Formula, System, Method, Bond length from Ce to the ligand's O on N [Å], Shortest cerium–water bond length [Å], Greatest cerium–oxygen bond length to an aqua ligand [Å]
triply charged cation [Ce(NH2OH)(H2O)7]³⁺ in water, "dodecahedral, doublet, ligand bound by 1 O on N, protonated at amine N; ligand, in any protonation state: hydroxylamine", B3LYP-D4/C-PCM with no outer waters, 2.362, 2.564, 2.639